r2SCAN meta-GGA gives Ba$_4$In$_3$Si (Pmm2, #25) a magnetization M of 0.00 Bohr magnetons per atom.
r2SCAN meta-GGA gives NdMnPO (P4/nmm, #129) a CBM effective mass of 4.00 m0.